Computed values

Formula & Symmetry & System & Functional & Result \\
\hline
ordered W$_{0.75}$Mo$_{0.25}$O$_{3}$ & I4mm & -1.2% uniaxial strain along [100] & GW (G₀W₀@r2SCAN) & strong-absorption onset (α = 10 μm⁻¹) 2.367 eV; 589 nm reflectivity 23.14 %; index of refraction at 589 nm 2.853; index of refraction at 193 nm 1.196; extinction coefficient at 193 nm 1.357 \\
Hf$_{2}$ZrTaS$_{8}$ & P3m1 & at 8 GPa & optB88-vdW & average DOS within approximately ±0.4 eV of the Fermi level 0.237 states/eV per atom \\